DFT results

A (010)-oriented surface of Sn₄Au₂Pd [C2/m, No. 12] (film thickness 10.4 Å) was studied in HSE06, where its work function equals 4.50 eV. Within r2SCAN+D3(BJ)-ATM, a (010)-oriented surface of AgMo₆ [Fmmm, No. 69] (film thickness 4.4 Å) is found to have a work function of 4.39 eV. Within LDA+SOC, a (100)-oriented surface of FePdOTe [P4/nmm, No. 129] (film thickness 5.8 Å) is found to have a work function of 4.81 eV. A (110)-oriented surface of caesium hexachlororuthenate(IV) (Cs₂RuCl₆) [Fm3̄m, No. 225] (film thickness 7.2 Å) was studied in AM05, where its work function equals 5.36 eV. A (010)-oriented surface of Al₄GaIr [I4₁/amd, No. 141] (film thickness 6.3 Å) was studied in HSE06, where its work function equals 4.52 eV. Within PBEsol, the (110) surface of MgNi2Sb [Fm-3m] (6.5 Å film) is found to have a work function of 4.28 eV. A (010) film of Al₂Ni₂CoTi (thickness t ≈ 12 Å (ordered-cell indices)) was studied in HSE06, where its work function equals 4.95 eV. Within LDA, a (001)-oriented surface of manganese monoboride (MnB) [Cmcm, No. 63] (film thickness 13.2 Å) is found to have a work function of 4.42 eV. A (101̄0)-oriented surface of TiZrGe [P6̄2m, No. 189] (film thickness 18.3 Å) was studied in PBEsol, where its work function equals 3.69 eV. A (100) film of ZrCo2P2 (about 7 Å thick (on the ordered crystal's own axes)) was studied in HSE06 (remark: doubtful), where its work function equals 4.36 eV. A (010)-oriented surface of BiAg₅Te₆ [C2/m, No. 12] (film thickness 12.4 Å) was studied in r2SCAN+SOC, where its work function equals 4.84 eV. A (101) film of Sc5Pd4Al (about 10 Å thick ({510} on the underlying cubic axes), with Rh for the outermost Pd) was studied in PBEsol, where its work function equals 3.72 eV. A (100)-oriented surface of ZnPdLaGe₂ [I4̄m2, No. 119] (film thickness 8.4 Å) was studied in PBEsol, where its work function equals 3.86 eV. Within PBEsol, a (112̄0)-oriented surface of titanium monosulphide (TiS) [P6₃/mmc, No. 194] (film thickness 8.0 Å) is found to have a work function of 3.73 eV. Within r2SCAN, a (110) film of Rh₂NbCa (about 9 Å thick, orientation given in the ordered crystal's axes, with lithium in place of the outermost calcium) is found to have a work function of 4.03 eV. Within PBEsol, a (112̄0)-oriented surface of NiPtRu₂ [R3m, No. 160] (film thickness 4.0 Å) is found to have a work function of 4.77 eV.